Calculated properties

Compound  Symmetry  Case  Functional  Density of states within about 0.2 eV of the Fermi level [states/eV per atom]
CdAuCs₂I  P4/nmm  at 8 GPa  HSEsol+SOC  0.191